Computed values

| compound | symmetry | case | method | remark | magnetization M [μB/atom] |
|---|---|---|---|---|---|
| tetragonal VCu₈ intermetallic | I4/mmm | - | HISS | not the ground state | 0.34 |
| Mn2Ga3 | P-3m1 | -3.6% biaxial strain in the (0001) plane, other dimensions held | DFT (LDA) | - | 0.51 |
| tetragonal Ti₂Fe₂Ir₂SnAl | P-4m2 | -3% [110] uniaxial strain, lateral dimensions fixed | DFT-PBEsol | - | 0.12 |
| GdCuOSe | P4/nmm | - | DFT-HSE06 | - | 1.75 |
| monoclinic Cu₂MnSiS₃Se | Cm | at 5 GPa | DFT-r2SCAN | - | 0.62 |
| tetragonal iron boride (Fe₃B) | I-42m | under biaxial strain of -3% in the (001) plane | DFT-PBEsol | - | 1.19 |
| hexagonal zirconium manganese gallium silicide (ZrMn₆GaSi₅) | P-6m2 | - | optB88-vdW | - | 0.77 |
| VO | P-62m | on the lattice of TiO | r2SCAN+SOC | doubtful: the run may have ended in a false, metastable or unconverged electronic or spin state | 0.56 |